First-principles data

| crystal | case | theory | remark | relative energy with respect to the ferroelectric Pca2_1 phase [meV per formula unit] |
|---|---|---|---|---|
| tetragonal (P42/nmc) HfO2 with Ca on 3.12% of the cation sites, compensating vacancies on 1.56% of the O sites and uncompensated vacancies on 1.56% of the O sites | stress-free, one quasi-random Hf31CaO62 cell | r2SCAN meta-GGA | the same calculation in r2SCAN+rVV10 missed its lab check; the tetragonal cell is distorted, and is tetragonal only on average | 50.6 |